DFT results

Measurements on Co0.25Pd0.75 (alloy, Fm-3m) find a magnetic anisotropy constant of 0.07 MJ/m³ (perpendicular film anisotropy Ku = MsHk/2, 50 nm sputtered film on MgO seed, nominal composition, approximate). According to PBEsol, rhombohedral Co-Pd compound CoPd₃ in R3̄m (remark: doubtful) has a magnetocrystalline anisotropy per atom (positive favours an easy axis over an easy plane) of 0.213 meV atom⁻¹ and a magnetocrystalline anisotropy energy density (positive for an easy axis) of 2.498 MJ/m³.

At the optB88-vdW level, rhombohedral Pd-Cu-Zn compound PdCu₂Zn₂ in R3̄m shows a formation energy of -0.23 eV per atom.

According to LDA, tetragonal Mg-La-Al compound Mg₄LaAl₃ in P4/mmm ((100) biaxial strain, ε = -3%) has a calculated band gap Eg of 0.00 eV.

At the PBEsol level, rhombohedral Pu-Co compound PuCo₃ in R3̄m ((0001) biaxial strain, ε = +1%) (remark: doubtful) shows a density of states within about 0.4 eV of the Fermi energy of 2.005 states/eV per atom, a spin polarization near the Fermi level of 72.75 %, a maximum site-projected spin moment of 4.574 μB, a total energy per atom referenced to zero strain of 2.218 meV atom⁻¹ and an average in-plane normal stress (+ tensile, − compressive) of 2.621 GPa.

According to r2SCAN, trigonal PbAg₂C₂O₆ in P3̄ has an orientationally averaged effective hole mass (harmonic average) of 3.335 mₑ.

At the r²SCAN+D3(BJ)-ATM level, monoclinic C₂₈H₁₆N₂ in C2/c (sheared by +2.4% between the [010] and [001] axes) shows a total energy per atom referenced to zero strain of 0.036 meV atom⁻¹ and a shear component of the stress tensor of 0.039 GPa.

According to PBEsol, rhombohedral iron nickel fluoride (FeNiF₆) in R3̄ (remark: doubtful: the cells may be in different spin or electronic states, so their differences needn't come from the stated change) has a magnetization M of 0.75 Bohr magnetons per atom.

At the r²SCAN+D3(BJ) level, hexagonal La-Cu-Pb-Sn compound La₂Cu₂PbSn in P6̄m2 shows a V/N of 25.0 Å^3/atom.

At the r2SCAN level, orthorhombic barium ruthenium nitride (BaRuN₃) in Cmcm shows a density of states within about 0.2 eV of the Fermi energy of 0.324 states/eV per atom.

According to SevenNet-0 (machine-learned potential), hexagonal manganese tungsten carbide (MnWC₂) in P6₃/mmc has an elastic constant C44 of 108.6 GPa, a Poisson's ratio (Hill) of 0.352, a polycrystalline longitudinal sound velocity of 6.307 km/s, a transverse sound velocity vt of the polycrystalline aggregate of 3.016 km/s and an elastic-constant Debye temperature TD of 471.4 K.

According to r2SCAN, triclinic CsB₃S₅ in P1 (uniaxial [100] strain of -3%) (remark: doubtful) has an orientationally averaged effective hole mass (harmonic average) of 1.812 mₑ.

At the SevenNet-0 (machine-learned potential) level, NdRh6Ge4 in P-6m2 (at 8 GPa) shows a V/N of 15.4 Å^3/atom.

According to r2SCAN, tetragonal Ti-Co-Al compound Ti₂Co₃Al in P4/mmm ((001) biaxial strain, ε = -2.25%) has a density of states within about 0.2 eV of the Fermi energy of 0.388 states/eV per atom, a spin polarization near the Fermi level of 65.38 % and a maximum site-projected spin moment of 1.254 μB.

According to HSE06, Cs4RbAuO2Te in P4/mmm has a formation energy of -1.05 eV per atom.

According to PBEsol, orthorhombic Ti-Ir-Zn compound Ti₄IrZn₃ in Pmmm has a formation energy of -0.39 eV per atom.

At the r2SCAN level, trigonal Hg₅CdS₃Se₃ in P3m1 shows a calculated band gap Eg of 0.00 eV.

According to r2SCAN, orthorhombic V-Cu-Ni compound V₄CuNi₃ in Fmm2 ((001) biaxial strain, ε = +1.5%) has a unit-cell parameter a of 5.024 angstrom, a lattice parameter b of 8.476 angstrom, a lattice parameter c of 9.031 angstrom, a density ρ of 7.659 g/cc, a mean nearest-neighbor separation of 2.507 angstrom and a minimum first-shell distance around Cu of 2.512 angstrom.

According to PBEsol, rhombohedral strontium nickel hydride (SrNiH₆) in R3̄m (remark: doubtful: two programs disagree under PBEsol) has a R at 589 nm of 28.10 %.

At the r2SCAN level, Ca3Mn2CoRu3As6 in F222 (remark: doubtful: it includes the strain energy of another functional's geometry) shows a formation energy of -0.65 eV per atom.

At the PBEsol level, cubic W-Pt compound WPt₇ in Fm3̄m (remark: doubtful) shows a density of states within about 0.2 eV of the Fermi energy of 1.333 states/eV per atom.

According to LDA, hexagonal Li₆AsSb in P6̄m2 has an elastic constant C13 of 2.34 GPa, an elastic constant C33 of 91.28 GPa, an elastic constant C44 of 19.72 GPa, a Poisson's ratio (Hill) of 0.177, a polycrystalline longitudinal sound velocity of 5.020 km/s and a transverse sound velocity vt of the polycrystalline aggregate of 3.144 km/s.

At the PET-MAD-S 1.6 (machine-learned potential) level, Al3B4N6As in R3m shows a formation energy of -0.85 eV per atom.

At the HSE06 level, orthorhombic Si₄Ge₃Sn in Amm2 (at 4 GPa) shows a V/N of 21.7 Å^3/atom.

At the PBEsol level, Li7Mn5O12 in P2/m (-3% biaxial strain in the (100) plane, other dimensions held) shows a density of states within about 0.4 eV of the Fermi energy of 0.250 states/eV per atom, a spin polarization near the Fermi level of -99.22 %, a maximum site-projected spin moment of 2.143 μB and an average in-plane normal stress (+ tensile, − compressive) of -11.56 GPa.